{"compound": "the gas-phase dissociation InH3(NH3) → InH2(NH3) + H", "method": "CCSD(T)//ωB97X-D3(BJ)", "remark": "not checked against measurements", "bond dissociation energy at 0 K [eV]": 3.18}
{"compound": "Al(CH3)2F adsorbed on Al/Ni-terminated NiAl(110)", "method": "rev-vdW-DF2", "shortest bond from adsorbate Al to surface Ni [Å]": 2.53, "shortest bond from adsorbate Al to surface Al [Å]": 2.98, "shortest bond from adsorbate F to surface Al [Å]": 1.86, "longest Al-C bond length within the adsorbate [Å]": 1.98, "Al-F bond length within the adsorbate [Å]": 1.86}
{"compound": "native copper oxide modeled as Cu2O(100) with 5.6 bridging OH nm⁻²", "system": "reaction [C6H6N]* + Hf(NMe2)4 → NMe2* + [C6H6N]Hf(NMe2)3 (Hf(NMe2)4 = tetrakis(dimethylamido)hafnium) at a full inhibitor layer of aniline (bound by aniline + OH* → C6H6N* + H2O; 4.2 per nm²), less one molecule per cell,, A = 1.43 nm², P = 10 Pa", "method": "transition-state theory on rev-vdW-DF2//r²SCAN+rVV10", "remark": "not checked against measurements; a higher saddle may lie on the way; an unconfirmed saddle; with estimated vibrations", "log10 of the rate constant of the reaction from the adsorbed state in s⁻¹ (250 °C)": -16.4}
{"compound": "tetragonal TiAl", "space_group": "P4/mmm", "system": "titanium atoms randomly occupying aluminum lattice sites, 12% of Al sites, equivalent to 5.9 per 100 total lattice sites", "method": "r²SCAN on PBEsol geometries", "rough share of the projected density of states at the Fermi level (on Ti) [%]": 98, "rough share of the projected density of states at the Fermi level (on Al) [%]": 2}
{"compound": "wurtzite-type AlN substituted with zinc on 12.5% of the cation sites and compensating nitrogen vacancies on 4.17% of the nitrogen sites", "system": "zero pressure, one Al42Zn6N46 SQS, single-domain state", "method": "PBEsol", "remark": "not checked against measurements", "elastic constant C11 [GPa]": 321, "elastic constant C12 [GPa]": 122, "elastic constant C13 [GPa]": 99, "elastic constant C33 [GPa]": 308, "elastic constant C44 [GPa]": 92}
{"compound": "CH3O on the Si/Ti-terminated C54 TiSi2(131) surface (a < b < c setting)", "method": "r²SCAN+rVV10//rev-vdW-DF2", "remark": "the same calculation in rev-vdW-DF2 missed its lab check", "formation energy (against CH4(g), H2O(g) and H2(g)) [eV]": -0.57}
{"compound": "greenockite (CdS)", "system": "S-site As (As(S))", "experiment": "CdS (P63mc): defect level above the valence band = 750 meV (for As, acceptor)", "method": "r²SCAN+rVV10 with HSE06 band edges + a polaron self-interaction correction", "remark": "may be too deep; this method missed its lab check", "transition level above valence band (0/-1) [eV]": 1.09, "transition level below conduction band (0/-1) [eV]": 1.14}
{"compound": "cubic TiN", "space_group": "Fm-3m", "system": "A step, running along a close-packed direction and exposing a square microfacet, on N-terminated (111) terraces, stepped (113) surface, 4.3 Å terraces separated by unreconstructed monolayer-high steps, edge termination favored by PBEsol at the middle of the chemical potential range, least coordinated site N with 3 neighbors, 0.33 N atoms per period short of the bulk-plus-terrace count", "method": "PBEsol", "lowering of the step energy by relaxation (per period) [meV]": -1209, "number of missing neighbours per period (within 2.53 Å, beyond the terraces')": 0.0, "step period [Å]": 2.98, "step height [Å]": 2.43}
{"compound": "Li–F pair (neutral atoms, isolated)", "system": "energies in the center-of-mass system, collision at zero impact parameter, lowest state found", "method": "scalar-relativistic LDA", "remark": "not checked against measurements", "distance of closest approach (at 1 eV) [Å]": 0.997, "distance of closest approach (at 3 eV) [Å]": 0.958, "distance of closest approach (at 10 eV) [Å]": 0.861, "distance of closest approach (at 30 eV) [Å]": 0.704, "distance of closest approach (at 100 eV) [Å]": 0.4555, "distance of closest approach (at 300 eV) [Å]": 0.2929}
{"compound": "zinc-blende ZnS(110), with one H2S for each top Zn, a third of them split into SH and H", "system": "surface S atom (bonded to H and Zn; accepting 2 H bonds from S, donating an H bond to S; level with the surface's top heavy atom; one of 2 alike)", "method": "r²SCAN ΔSCF on r²SCAN+rVV10 geometries", "remark": "its lab check passed, but had no case like this; the surface is metastable, as it has a lower form", "core-level S 2p3/2 binding energy (from the vacuum level, calibrated to one measured line) [eV]": 166.49, "core-level S 2p3/2 binding-energy shift (relative to the substrate's own line) [eV]": 0.12, "initial-state part of the S 2p3/2 shift (relative to the substrate's own line) [eV]": -0.52, "final-state (screening) part of the S 2p3/2 shift (relative to the substrate's own line) [eV]": 0.64}
{"compound": "gas-phase dissociative ionization e⁻ + SnCl3(NHtBu) → SnCl3 + NHtBu⁺ (rearranged) + 2 e⁻", "method": "ωB97M-V//ωB97X-D3(BJ)", "remark": "not checked against measurements", "thermochemical threshold energy at 0 K [eV]": 7.80}
{"compound": "gas-phase dissociative electron attachment e⁻ + AlMe2(NEtMe) → AlMe2⁻ + NEtMe", "method": "PBE0-D3(BJ)//ωB97X-D3(BJ)", "remark": "not checked against measurements", "thermochemical threshold energy at 0 K [eV]": 3.04}
{"compound": "reaction Pt(CH3)2(Cp)* → Pt(CH3)(Cp)* + CH3* on Si-terminated PtSi(011) (axes b < a < c)", "method": "r²SCAN+rVV10//rev-vdW-DF2", "remark": "the same calculation in rev-vdW-DF2 missed its lab check; the barrier may be far too high, as the path may not begin at the reactant's lowest pose", "activation barrier from the adsorbed reactant [eV]": 0.76}
{"compound": "GaN in the sodium chloride structure with Be occupying 12.5% of the cation positions and 4.17% of the N positions left vacant to balance the charge", "system": "σ = 0, single SQS configuration, Ga42Be6N46", "method": "r²SCAN+rVV10", "effective coordination number of Ga": 5.3, "mean bond length of Ga [Å]": 2.073, "effective coordination number of Be": 3.1, "mean bond length of Be [Å]": 1.715, "effective coordination number of N": 4.8, "mean bond length of N [Å]": 2.010}
{"compound": "amorphous Ti42Si8N50 (a-Ti42Si8N50)", "system": "spin polarization off, neighbour list from summed covalent radii with a 0.45 Å margin", "method": "r2SCAN", "remark": "a learned potential made the glass", "mean N-Si distance [Å]": 1.76, "mean Si-Si distance [Å]": 2.42, "mean N-Ti distance [Å]": 2.11, "mean Si-Ti distance [Å]": 2.84, "mean Ti-Ti distance [Å]": 3.08}
{"compound": "Ru", "space_group": "P63/mmc", "system": "randomly placed P atoms on Ru sites, 12.0 per 100 lattice sites", "method": "PBEsol", "root-mean-square displacement of the atoms from their lattice sites [Å]": 0.21, "largest principal strain against the perfect crystal at equal volume (in any cell, uncertain by up to 2 points) [%]": 1.1}
{"compound": "amorphous In-Ga-Zn oxide (In:Ga:Zn = 1:1:2)", "system": "H atom (neighbours In at 1.81 Å (which has 3 O), Zn at 1.82 Å (3 O); nearest O at 2.92 and 2.96 Å) at an O vacancy holding one H (charge +1; as H on metal; the missing O was bonded to 1 In, 1 Ga and 2 Zn; nearest metals In at 2.0 Å, Zn at 2.3 Å, Zn at 2.4 Å, Ga at 2.7 Å and Zn at 3.5 Å)", "method": "HSE06 on r²SCAN geometries", "remark": "such values missed their lab check, which had only other elements; a learned potential made the glass; includes a lasting rearrangement of the glass", "quadrupole coupling C_Q of ²H [MHz]": 0.052, "field-gradient asymmetry η": 0.52}
{"compound": "gas-phase reaction SiHBr3 → SiBr2 + HBr", "method": "transition-state theory on r²SCAN-D4//PBE0-D3(BJ) with Lindemann falloff", "remark": "the same calculation in ωB97M-V missed its lab check on main-group rates", "log10 of the rate constant in s⁻¹ (300 °C, in 100 Pa of N2)": -7.5}
{"compound": "cubic InP", "space_group": "F-43m", "system": "under uniaxial tension along [111], all other stress components relaxed", "method": "r2SCAN", "remark": "this method missed its lab check", "ideal tensile strength (first peak of the true stress) [GPa]": 12.6, "ratio of the ideal strength to the Young's modulus": 0.112}
{"compound": "alpha-Ge", "system": "Cu at a substitutional site (Cu(Ge)), M_tot = 1 μ_B at q = 0, M_tot = 2 μ_B at q = -1", "method": "HISS", "remark": "the spin is unsure", "mass-weighted displacement ΔQ between the charge states (0/-1) [amu^½ Å]": 1.74, "largest displacement of an atom between the charge states (0/-1) [Å]": 0.06}
{"compound": "dehydrated amorphous SiO2 with 1.4 free OH groups per nm² and strained, exposed Si atoms", "system": "reaction Si3H8 → SiH(SiH3)2* + H* (opening one of the surface's Si-O bonds), A = 1.45 nm², P = 10 Pa", "method": "transition-state theory on ωB97M-V//r²SCAN+rVV10", "remark": "r2SCAN+rVV10 missed its lab check on sticking probabilities; one patch of a glass that a learned potential made; the slab has a lower form", "Arrhenius activation energy of the reaction from the adsorbed state (250 °C) [eV]": 0.55, "log10 of the rate constant of the reaction from the adsorbed state in s⁻¹ (250 °C)": 6.3, "log10 of the reverse rate constant in s⁻¹ (250 °C)": -3.8, "log10 of the forward rate per site in s⁻¹, ignoring the reverse reaction (250 °C)": -1.2}
{"compound": "amorphous InGaZnO4 with 6.9 OH per nm²", "system": "Cl atom (in Cl2HSi; bonded to Si; accepting an H bond from O; one of 2 alike) of reacted SiHCl3 (split into Cl2HSi (on O) and Cl (on Ga)), coverage 0.86 per nm²", "method": "r²SCAN ΔSCF on r²SCAN+rVV10 geometries", "remark": "its lab check passed, but had no case like this; one small patch, and a learned potential made the glass; the surface is metastable, as it has a lower form; other products may be lower", "core-level Cl 2p3/2 binding energy (from the vacuum level of the adsorbate-free surface, calibrated to one measured line) [eV]": 205.30}
{"compound": "gas-phase ion-pair formation e⁻ + SeCl(OiPr) → SeCl⁻ + OiPr⁺ (rearranged) + e⁻", "method": "r²SCAN-D4//ωB97X-D3(BJ)", "remark": "not checked against measurements", "thermochemical threshold energy at 0 K [eV]": 5.63}
{"compound": "C54 TiSi2(001) / 15.4 O atoms per nm² / bcc Mo(110) junction", "system": "layers listed bottom to top, 4:11 surface-cell match, strain up to 2%, close-packed rows of each crystal rotated 13° from those of the previous one, a < b < c setting", "method": "r²SCAN + Landauer transport", "remark": "this method missed its lab check on sharp joins of pure metals; an idealized interface; a lower structure may exist", "specific resistance [fΩ m²]": 7.96, "mean electron reflection probability (incident from the lower TiSi2) [%]": 79.9, "mean electron reflection probability (incident from the upper Mo) [%]": 90.7, "Landauer conductance per area [×10¹⁵ S/m²]": 0.1072}